## SiO2 (amorphous, surface OH: 4.1 nm⁻²), band of the bend of OH bonded to Si (the higher in wavenumber of 2 such; one mode per cell) at the reacting site before the step O-H* + SiMe3Cl → O-SiMe3* + HCl, cell covering 1.5 square nanometres
DFT (PBEsol) results
remark: not checked against measurements; one small patch, and a learned potential made the glass; rough, from few k-points
sum of the two in-plane components of the infrared intensity per cell: 180 km/mol